DFT results

MACE-MPA-0 (machine-learned potential) gives SrPtTl6 [P4/mmm, #123] (remark: doubtful: it relaxed to a cell whose proportions differ from the given one's by over 8%) a shear modulus (Hill average) of 4.79 GPa, a Young's modulus (Hill average) of 13.51 GPa, an elastic constant C11 of 32.42 GPa, an elastic constant C12 of 28.55 GPa, an elastic constant C13 of 20.02 GPa and an elastic constant C33 of 29.88 GPa.

EAM (force field) gives Mo2Ag2NiAl3 [P4mm, #99] a shear modulus (Hill average) of 32.19 GPa, a Young's modulus (Hill average) of 86.84 GPa, an elastic constant C11 of 123.2 GPa, an elastic constant C12 of 90.90 GPa, an elastic constant C13 of 80.90 GPa and an elastic constant C33 of 113.3 GPa.